According to DFT-r2SCAN, MnGe2 [I4/mcm, #140] has a wavelength (dip in reflectance) of 560 nm and a reflectance (dip in reflectance) of 53 %.
At the DFT-r2SCAN level, Mg3Pd4Al2 [P-3m1, #164] shows a wavelength (dip in reflectance) of 460 nm and a reflectance (dip in reflectance) of 30 %.